## Bi4O4Cl3Br (Amm2), sheet, 2 layers
optB88-vdW results
remark: doubtful
ionization potential: 7.85 eV

## Mg5ZnO6 (C2/m), (100) surface, 12.7 Å film
GGA-PBEsol results
ionization potential: 5.06 eV

## ordered Hf0.5Ti0.5O2(100) (P-421m, No. 113), film thickness 9.4 Å
AM05 results
ionization potential: 7.32 eV

## HfZr2Se6, S(Se) defect in a sheet, 1 out of 24
HSE results
ionization potential: 6.03 eV

## ordered In0.5Ga0.5P0.5Sb0.5(11-20) (P3m1, No. 156), film thickness 8.5 Å
PBE+D3(BJ) results
ionization potential: 4.71 eV

## beta-gallium(III) nitride(110), film thickness 9.5 Å
PBEsol+D3 results
ionization potential: 5.87 eV
expt.: GaN (P63mc): ionisation energy 7.5 eV (p-type; sum of electron affinity and band gap)

## NaSb(001) (P21/c, No. 14), film thickness 5.5 Å
GGA-PBEsol results
ionization potential: 3.66 eV

## aluminum arsenide (AlAs), (110)-oriented film, approximately 14 Å thick, with P on the outermost As sites
GGA-PBEsol results
ionization potential: 5.40 eV

## ordered Ga0.6Al0.4P(010) (Cm, No. 8), film thickness 5.7 Å
GGA-PBE results
ionization potential: 5.52 eV

## ordered Ge0.5Si0.5O2(100) (P-421m, No. 113), film thickness 4.3 Å
HSE06@PBE results
ionization potential: 10.02 eV

## InF3 (R-3c), (11-20) surface, 13.5 Å film
r2SCAN+D4 results
ionization potential: 10.05 eV

## indium tantalate (InTaO4), (001)-oriented film, roughly 8 angstroms thick
revTPSS results
ionization potential: 6.58 eV